First-principles data

AlN, Zn–Ga complex (ZnAl–GaAl), charge +1, spin 1, about Cs symmetry, nucleus: Al with 4 N at 1.87 to 1.90 Å, 3.75 Å from the atom with the most spin, mean of 2 alike; PBEsol on HSE06 geometries (remark: the isotropic part lacks core polarization); ²⁷Al isotropic hyperfine coupling constant: -8.58 MHz; ²⁷Al anisotropic hyperfine constant b (A∥ = a + 2b): 0.44 MHz
alpha-Al$_{2}$O$_{3}$, Ga–C complex (GaAl–CAl), charge +2, spin 1/2, about C1 symmetry, nucleus: Al with 6 O at 1.86 to 2.02 Å, 2.02 Å from the atom with the most spin; HSE (remark: the isotropic part lacks core polarization); ²⁷Al isotropic hyperfine coupling constant: -10.3 MHz; ²⁷Al anisotropic hyperfine constant b (A∥ = a + 2b): 0.93 MHz